According to HISS, the (110) surface of CsKAgSb (Ama2) (12.8 Å film) (remark: doubtful: it includes the strain energy of another functional's geometry) has a surface energy of 0.5 J/m².
At the DFT (PBEsol) level, the (11-20) surface of NaYSSe (R3m) (6.0 Å film) shows a surface energy of 0.9 J/m².
At the HSE06 hybrid DFT level, a (110)-oriented surface of Te₄Ti₅ (I4/m) (7.1 Å slab) (remark: doubtful: it includes the strain energy of another functional's geometry) shows a surface energy of 0.3 J/m².
According to r2SCAN meta-GGA, the (100) surface of SrAuP (I-4m2) (8.6 Å film) has a surface energy of 1.0 J/m².
According to PET-OMat-S (machine-learned potential), a (100)-oriented surface of B₂V₃ (P4/mbm) (5.7 Å slab) has a surface energy of 3.7 J/m².
According to HSE12+SOC, a (010)-oriented surface of MgO₄Os (Cmmm) (9.7 Å slab) (remark: doubtful: it includes the strain energy of another functional's geometry) has a surface energy of 0.8 J/m².
At the r2SCAN meta-GGA level, the (10-11) surface of BaZn2Sb2 (P-3m1) (10.5 Å film) shows a surface energy of 0.3 J/m².
According to r²SCAN+SOC, a (100)-oriented surface of Ag₂BaSn₂ (I4/mmm) (4.8 Å slab) has a surface energy of 0.7 J/m².
At the SevenNet-l3i5 (machine-learned potential) level, a (112̄0)-oriented surface of C₂Nb₄PSn (P6̄m2) (6.5 Å slab) shows a surface energy of 1.8 J/m².
At the MACE-MPA-0 (machine-learned potential) level, the (10-10) surface of CoPt2Ni (R-3m) (7.7 Å film) shows a surface energy of 1.9 J/m².
At the HSE06 hybrid DFT level, a (110)-oriented surface of Ta₂VW₃ (P4/mmm) (8.9 Å slab) (remark: doubtful: it includes the strain energy of another functional's geometry) shows a surface energy of 3.1 J/m².
At the r2SCAN meta-GGA level, the (11-20) surface of InCdTiCl6 (P312) (6.6 Å film) shows a surface energy of 0.1 J/m².
At the PET-OMat-S (machine-learned potential) level, a (112̄0)-oriented surface of BaCuIrRh (R3m) (4.3 Å slab) shows a surface energy of 1.2 J/m².
According to r2SCAN meta-GGA, a (100)-oriented surface of HfScSn (P4/nmm) (10.5 Å slab) has a surface energy of 1.7 J/m².
According to r²SCAN+rVV10, a (100)-oriented surface of ordered CdS₀.₈Te₀.₂ (I4̄m2) (6.3 Å slab) has a surface energy of 0.5 J/m².
According to MACE-MPA-0 (machine-learned potential), a (101̄0)-oriented surface of hcp Ba (P6₃/mmc) (7.5 Å slab) has a surface energy of 0.3 J/m².